DFT results

Within r²SCAN with semicore states, an In atom (bonded to 5 O at 2.03 to 2.20 Å) in a-InGaZnO₄ at a low density of 4.75 g/cm³ (pristine structure from quench run 2) (remark: such values missed their lab check, which had only other elements; a learned potential made the glass) is found to have a quadrupole coupling C_Q of ¹¹⁵In of -293 MHz.